crystal & symmetry & case & method & result \\
\hline
NiRhHg3Mg & C2/m, monoclinic & at 4 GPa & optB88-vdW & volume 20.1 Å³ per atom \\
Ag3LiNa2C6 & R32, rhombohedral & - & r²SCAN & lattice constant a 7.188 Å; lattice constant c 15.87 Å; density 3.147 g/cm³; mean distance to the nearest neighbour 1.749 Å; shortest distance from Na to its first shell of neighbours 2.577 Å; longest distance from Na to its first shell of neighbours 2.586 Å \\